Computed values

At the r²SCAN+rVV10 level, wurtzite-stannite MgCu2SiSe4 shows a calculated density of 4.74 g/cm^3, an energy above the convex hull of competing phases of 21 meV/atom and an atomization energy per atom of 3.83 eV atom⁻¹. When it is measured, the density is 4.676 g/cm³ (orthorhombic, single crystal, calculated from X-ray cell). According to r²SCAN+rVV10, ordered AgInTe0.5Se1.5 in C2, monoclinic has a calculated density of 5.79 g/cm^3, an energy above the convex hull of competing phases of 6 meV/atom and an atomization energy per atom of 3.21 eV atom⁻¹. According to DFT (r2SCAN), ZnRu2Np in P4/mmm, tetragonal has a calculated density of 13.17 g/cm^3, an energy above the convex hull of competing phases of -37 meV/atom, an atomization energy per atom of 4.89 eV atom⁻¹ and a D(E_F) of 0.86 per eV per atom. At the DFT (r2SCAN) level, In2Co3O8 in C2/m, monoclinic shows a calculated density of 6.58 g/cm^3, an energy above the convex hull of competing phases of 7 meV/atom, an atomization energy per atom of 4.68 eV atom⁻¹ and a D(E_F) of 0.25 per eV per atom. At the DFT (r2SCAN) level, KCdAs in P4/nmm shows a calculated density of 4.55 g/cm^3, an energy above the convex hull of competing phases of -102 meV/atom and an atomization energy per atom of 2.16 eV atom⁻¹. According to r²SCAN+U, hexagonal CsMnF3 in P63/mmc has a calculated density of 4.79 g/cm^3 and an energy above the convex hull of competing phases of -17 meV/atom. According to DFT (r2SCAN), AuTl5Bi2 in C2/c has a calculated density of 11.20 g/cm^3, an energy above the convex hull of competing phases of 11 meV/atom, an atomization energy per atom of 2.32 eV atom⁻¹ and a D(E_F) of 0.43 per eV per atom. According to DFT (r2SCAN), SnPdTm in Pnma, orthorhombic has a calculated density of 10.23 g/cm^3, an energy above the convex hull of competing phases of 15 meV/atom and a D(E_F) of 0.39 per eV per atom. According to DFT (r2SCAN), Pt2CoCr in P4/mmm, tetragonal has a calculated density of 14.91 g/cm^3, an energy above the convex hull of competing phases of 44 meV/atom, an atomization energy per atom of 5.15 eV atom⁻¹ and a D(E_F) of 0.59 per eV per atom. At the DFT (PBEsol) level, B1 titanium carbide shows a calculated density of 5.03 g/cm^3 and a D(E_F) of 0.14 per eV per atom. Experimentally, TiC (Fm-3m) has a density of 4.938 g/cm³ (NaCl type, X-ray density). At the r²SCAN+rVV10 level, ordered Hg0.5Cd0.5Se in I-42d, tetragonal shows a calculated density of 6.82 g/cm^3, an energy above the convex hull of competing phases of 17 meV/atom and an atomization energy per atom of 2.34 eV atom⁻¹. According to r²SCAN+U, Mo16SnMg7O32 in I-42m, tetragonal has a calculated density of 5.63 g/cm^3 and an energy above the convex hull of competing phases of 17 meV/atom. At the r²SCAN+rVV10 level, HgAg2GeSeS3 in P1, triclinic shows a calculated density of 5.97 g/cm^3, an energy above the convex hull of competing phases of 14 meV/atom and an atomization energy per atom of 3.15 eV atom⁻¹. According to DFT (r2SCAN), Ti36Hf12C25 in P-31m, trigonal (treated as non-magnetic) has a calculated density of 6.80 g/cm^3, an atomization energy per atom of 6.67 eV atom⁻¹ and a D(E_F) of 0.63 per eV per atom. According to r²SCAN+U, MoSnF5 in C2/c, monoclinic has a calculated density of 4.83 g/cm^3 and an energy above the convex hull of competing phases of 25 meV/atom. According to DFT (r2SCAN), SnAg5Mg2 in P4/mmm, tetragonal has a calculated density of 7.99 g/cm^3, an energy above the convex hull of competing phases of 17 meV/atom, an atomization energy per atom of 2.74 eV atom⁻¹ and a D(E_F) of 0.27 per eV per atom.